At the PBEsol on HSE06 geometries level, a pair made of Ga incorporated on the Si sublattice and Ga incorporated on the Si sublattice in 4H-carborundum (4H polytype, charge -1, spin 1/2, on the hexagonal site of Si and the hexagonal site of Si, about Cs symmetry, nucleus: Si with 4 C at 1.82 to 1.90 Å, 1.82 Å from the atom with the most spin) shows a site spin magnetisation (Voronoi-cell integration) of 0.005 electrons.
According to PBEsol on HSE06 geometries, a pair made of Sc incorporated on the Hf sublattice and Ta incorporated on the Hf sublattice in o-hafnium(IV) oxide (Pca2₁, orthorhombic) (charge +1, spin 1/2, about C1 symmetry, nucleus: Hf with 7 O at 2.03 to 2.26 Å, 2.24 Å from the atom with the most spin) (remark: the electron may be partly the host's own) has a site spin magnetisation (Voronoi-cell integration) of -0.007 electrons.
At the PBEsol on HSE06 geometries level, a pair made of La incorporated on the Zr sublattice and Y incorporated on the Hf sublattice in ordered Hf₀.₅Zr₀.₅O₂ (Pc, monoclinic) (polar orthorhombic phase, Hf and Zr in alternate (001) planes, charge -1, spin 1/2, about C1 symmetry, nucleus: Y with 7 O at 2.19 to 2.31 Å, part of the defect, 4.5 Å from the atom with the most spin) (remark: this charge is never the stable one) shows a site spin magnetisation (Voronoi-cell integration) of 0.000 electrons.